| Crystal | Symmetry | Case | Theory | Result |
|---|---|---|---|---|
| Au₃Si | Pm3̄m | - | HSE06 hybrid DFT | elastic tensor component C44 9.62 GPa; Poisson's ratio νH in the Hill approximation 0.461; vL (polycrystal) 3.136 km/s; isotropic aggregate VS 0.844 km/s; θD from elastic constants 111.4 K |
| GaZr₃ | Pm3̄m | - | GGA-PBEsol | elastic tensor component C44 76.60 GPa; Poisson's ratio νH in the Hill approximation 0.279; vL (polycrystal) 5.066 km/s; isotropic aggregate VS 2.805 km/s; θD from elastic constants 343.8 K |
| Na2MgTiS4 | I-42m | - | PET-MAD-S 1.6+D3(BJ) (machine-learned potential) | elastic tensor component C44 4.35 GPa; Poisson's ratio νH in the Hill approximation 0.353 |
| RuN₃O₃Br | P6₃mc | - | PET-MAD-S 1.6+D3(BJ) (machine-learned potential) | elastic tensor component C44 4.77 GPa; Poisson's ratio νH in the Hill approximation 0.227 |
| Sb4SeS2 | R-3m | - | rVV10 | elastic tensor component C44 26.29 GPa; Poisson's ratio νH in the Hill approximation 0.276 |
| Y₃Sb₂Bi | P3̄m1 | - | PET-OMat-S (machine-learned potential) | elastic tensor component C44 43.69 GPa; Poisson's ratio νH in the Hill approximation 0.273; vL (polycrystal) 3.790 km/s; isotropic aggregate VS 2.117 km/s; θD from elastic constants 224.5 K |
| Zn₅Hg₃S₆Te₂ | P3m1 | - | GGA-PBEsol | elastic tensor component C44 19.06 GPa; Poisson's ratio νH in the Hill approximation 0.341; vL (polycrystal) 3.860 km/s; isotropic aggregate VS 1.896 km/s; θD from elastic constants 221.1 K |
| Pu₂O₂Se | P3̄m1 | - | MACE-MPA-0 (machine-learned potential) | elastic tensor component C44 63.59 GPa; Poisson's ratio νH in the Hill approximation 0.289; vL (polycrystal) 4.014 km/s; isotropic aggregate VS 2.187 km/s; θD from elastic constants 275.3 K |
| RhCoFe₄ | F4̄3m | - | GGA-PBEsol | elastic tensor component C44 132.0 GPa; highest spin moment of any atom 1.824 μB; Poisson's ratio νH in the Hill approximation 0.280; vL (polycrystal) 6.185 km/s; isotropic aggregate VS 3.418 km/s; θD from elastic constants 504.6 K |
| GaAu₂PtSc₄ | R3̄m | lattice parameters set to Sc₄PtCu₂Ga values | PET-OMat-S (machine-learned potential) | elastic tensor component C44 34.78 GPa; Poisson's ratio νH in the Hill approximation 0.370; vL (polycrystal) 4.463 km/s; isotropic aggregate VS 2.026 km/s; θD from elastic constants 260.1 K |
| LaPdAs | P-6m2 | - | PET-MAD-S 1.6 (machine-learned potential) | elastic tensor component C44 34.65 GPa; Poisson's ratio νH in the Hill approximation 0.303; vL (polycrystal) 4.120 km/s; isotropic aggregate VS 2.188 km/s; θD from elastic constants 258.1 K |
| Pb₅S₄Se | I4/m | - | PET-OMat-S (machine-learned potential) | elastic tensor component C44 14.52 GPa; Poisson's ratio νH in the Hill approximation 0.281; vL (polycrystal) 3.323 km/s; isotropic aggregate VS 1.834 km/s; θD from elastic constants 201.1 K |
| Ni₄Nb | R3̄m | - | PET-OMat-S (machine-learned potential) | elastic tensor component C44 70.61 GPa; Poisson's ratio νH in the Hill approximation 0.366; vL (polycrystal) 5.309 km/s; isotropic aggregate VS 2.438 km/s; θD from elastic constants 352.3 K |
| Hg₂Cd₂SSe₃ | P3m1 | - | GGA-PBEsol | elastic tensor component C44 12.43 GPa; Poisson's ratio νH in the Hill approximation 0.376; vL (polycrystal) 3.295 km/s; isotropic aggregate VS 1.471 km/s; θD from elastic constants 163.2 K |
| MnCrV₂ | Fm3̄m | - | GGA-PBEsol | elastic tensor component C44 76.19 GPa; Poisson's ratio νH in the Hill approximation 0.316; vL (polycrystal) 7.278 km/s; isotropic aggregate VS 3.775 km/s; θD from elastic constants 554.8 K |
| NbScP₂ | P4/mmm | - | PET-OMAD-S (machine-learned potential) | elastic tensor component C44 32.38 GPa; Poisson's ratio νH in the Hill approximation 0.302; vL (polycrystal) 6.436 km/s; isotropic aggregate VS 3.425 km/s; θD from elastic constants 446.5 K |